First-principles data

Task: estimate the TASK result for the Cr_Ga defect in rock-salt gallium nitride [Fm-3m] (1 out of 27).
Answer: total spin magnetic moment of the cell 3.003 μB and maximum local spin moment 3.123 μB

Q: What does r2SCAN+D3(BJ)-ATM give for a neutral N vacancy (site 3 of 4) in ScIn6GaN8 [C2/m] (32-atom cell, from the pure elements) (remark: doubtful: it includes the strain energy of another functional's geometry)?
A: The defect formation energy is 2.55 eV.

Q: What does PBEsol+DMFT give for Sc3CoRh2Pt6 [C2/m]?
A: The calculated electronic band gap is 0.00 eV.

Task: estimate the DFT-PBEsol result for a (010)-oriented slab of MgZrNi2 (thickness ≈ 10 Å, indices referred to the ordered cell, In substituted for the outermost Mg).
Answer: work function φ 4.15 eV

Q: What does DFT-r2SCAN give for the (100) face of BaNiGa3 [I4mm] (4.4 Å thick)?
A: The ⟨d_NN⟩ is 2.540 Å, the slab thickness between the outermost nuclei is 3.104 Å and the minimum distance between any two atoms is 2.313 Å.

Q: What does DFT-r2SCAN give for the neutral As_i defect in Sc3CAs [Cmcm] (30-atom cell, μ_i = μ_i(pure element))?
A: The defect formation energy is 1.45 eV.

Task: estimate the r2SCAN+D3(BJ) result for a 2D sheet of ThOPo [P4/nmm] (N = 2 layers).
Answer: cleavage energy E_cl 0.41 J m-2

Q: What does DFT-r2SCAN give for the P_O defect (next to 1 In and 2 Ta) in wolframite indium tantalate (6.25% P doping)?
A: The a-axis length is 4.879 Å, the lattice constant b is 5.937 Å, the lattice constant c is 5.286 Å, the mean distance between the dopant and its 3 nearest neighbours is 2.435 Å and the relative change in volume per atom is 5.306 %.

Task: estimate the DFT-HSE06 result for PtNi2CuAl4 [P4mm] (remark: doubtful: it includes the strain energy of another functional's geometry).
Answer: E_f -0.69 eV per atom

Task: estimate the MGGAC result for the (11-20) face of MgYNi2Si2 [P-3m1] (6.0 Å thick).
Answer: work function φ 4.17 eV

Task: estimate the DFT-HSE06 result for the (101) surface of HfO2 [P42/nmc] (5.8 Å film).
Answer: electron affinity 1.72 eV
Experiment gives HfO2 (phase not stated) an electron affinity of 2.5 eV.

Task: estimate the MS1 result for Ca2Ag2Al3 [C2/m].
Answer: mean density of states in a window of roughly ±0.4 eV centred on E_F 0.461 states/eV per atom

Q: What does DFT-PBEsol give for Hf4Ag3AuCu16 [P-43m]?
A: The mean density of states in a window of roughly ±0.4 eV centred on E_F is 0.436 states/eV per atom and the energy relative to the composition-weighted average of HfAuCu4 and HfAgCu4 in their F-43m forms is -0.826 meV atom⁻¹.

Q: What does DFT-r2SCAN give for the (100) face of CdHg2S3 [Cmc21] (18.6 Å thick)?
A: The electron affinity is 4.29 eV.

Q: What does DFT-r2SCAN give for the (0001) face of PdNi2Sn4 [R-3m] (8.9 Å thick)?
A: The work function φ is 4.03 eV.

Task: estimate the r2SCAN+rVV10 result for Rb substituting for Ba (6-fold site) in Ba3V2O8 [R-3m] (1 in 6).
Answer: total spin magnetic moment of the cell 1 μB and maximum local spin moment 0.278 μB